## Lu2Hf2O7 [C2/m], (021) surface
r2SCAN results
surface energy γ: 1.3 J/m^2

## TiPd5Si [P4/mmm], (100) facet
r2SCAN results
surface energy γ: 1.8 J/m^2

## LiHgAsO4 [I-4], (213) facet
r2SCAN results
surface energy γ: 0.5 J/m^2

## Mn3Co4Si [R-3m], (01-18) facet
r2SCAN results
surface energy γ: 2.4 J/m^2